DFT results

LDA gives rhombohedral Al2PAs (R3m, #160) (biaxially strained by +1.5% in the (0001) plane) an E(ε) − E(0) of 5.162 meV atom⁻¹ and an average in-plane normal stress (+ tensile, − compressive) of 2.518 GPa.

BLYP predicts that CaO2 (Pna21) (-3% biaxial strain in the (001) plane, other dimensions held) has an E(ε) − E(0) of 16.27 meV atom⁻¹ and an average in-plane normal stress (+ tensile, − compressive) of -6.911 GPa.

MACE-MPA-0 (machine-learned potential) gives monoclinic YP5 (P21/m, #11) (ε_[010] = +0.8%, uniaxial) an E(ε) − E(0) of 0.426 meV atom⁻¹ and a uniaxial stress σ (positive in tension) of 0.818 GPa.

MACE-MPA-0 (machine-learned potential) predicts that monoclinic SrCaYAgSe4 (P2/m, #10) (biaxially strained by -1.6% in the (001) plane) has an E(ε) − E(0) of 3.690 meV atom⁻¹ and an average in-plane normal stress (+ tensile, − compressive) of -1.395 GPa.